formula, symmetry, case, theory, result
Mn2Ag2AsS6, C2/m, spins alternating (001) planes, DFT (PBEsol), atomic volume 19.1 Å^3/atom
NiW4, No. 87, -, r2SCAN meta-GGA, lattice constant a 6.846 Å; lattice parameter c 3.214 Å; density 17.50 g/cc; average nearest-neighbor distance 2.674 Å; minimum distance from Ni to its nearest neighbors 2.684 Å; first-shell Ni bond distance (max.) 2.684 Å
Pb2CdS2Se, C2, -, PET-MAD-S 1.6 (machine-learned potential), G_VRH 17.64 GPa; polycrystalline Young's modulus (Hill) 47.96 GPa; maximum zone-centre vibrational frequency of the computational cell 223.2 cm-1; ΔE relative to the Imm2 configuration 2.825 meV/atom; Hill-averaged Poisson ratio 0.359; longitudinal wave velocity of the polycrystalline aggregate 3.315 km s⁻¹
Ga3PAs2, No. 12, "C2/m site ordering, fraction of unlike pairs = 56%", r2SCAN meta-GGA, density of states N(E) averaged over approximately EF ± 0.4 eV 0.439 states/eV per atom